Simulation summary

non-crystalline Al2O3 carrying 7.2 OH per nm² of surface, W atom (in F5W; bonded to 5 F, and to O of the surface) of the adsorbed product of the step O-H* + WF6 → O-WF5* + HF, coverage 0.90 per nm² by r2SCAN+rVV10 (remark: one small patch, and a learned potential made the glass; the surface is metastable, as it has a lower form; the product may have lower forms) → minimum W–F bond length 1.84 Å, longest W-F bond distance 1.91 Å, bond length between adsorbate W and surface O 1.77 Å, height z (z = 0 at the top heavy atom of the adsorbate-free surface) 1.0 Å
clean (110)-oriented GaAs surface, W atom (bonded to 6 F, and to As of the surface) of intact adsorbed WF6, coverage 0.74 per nm² by r2SCAN+rVV10 → minimum W–F bond length 1.85 Å, longest W-F bond distance 1.94 Å, bond length between adsorbate W and surface As 2.83 Å, height z (z = 0 at the top heavy atom of the adsorbate-free surface) 2.0 Å
F-terminated m-HfO2(-111) (18.3 F nm⁻²), W atom (bonded to 6 F) of intact adsorbed WF6, coverage 0.76 per nm² by r2SCAN+rVV10 (remark: the surface is metastable, as it has a lower form; a bond of the surface opens) → minimum W–F bond length 1.82 Å, longest W-F bond distance 1.91 Å, height z (z = 0 at the top heavy atom of the adsorbate-free surface) 1.9 Å